First-principles data

Compound  Case  Functional  Remark  Net s spin on the atom (in its PAW sphere) [electrons]  Net p spin on the atom (in its PAW sphere) [electrons]
amorphous-phase InGaZnO4  O atom (neighbours Zn at 1.93 Å (which has 4 O), Zn at 1.99 Å (4 O), Zn at 2.17 Å (4 O), In at 2.21 Å (4 O); 2.41 Å from the defect) at an O vacancy holding two H (charge +1; as two H on metals; the missing O was bonded to 2 In, 1 Ga and 1 Zn; nearest metals In at 2.1 Å, Zn at 2.2 Å, Ga at 2.3 Å, In at 2.7 Å and Zn at 3.1 Å)  HSE06 on r²SCAN geometries  a learned potential made the glass; the structure isn't a minimum in HSE06; this form is never the stable one in HSE06  0.007  0.130